{"formula": "Pd5PtCu4", "sg": "P2/m", "xc": "HISS", "ΔH_mix relative to Pt₃Cu₂ (R-3m) and Pd₃Cu₂ (R-3m) [meV per atom]": 5.213}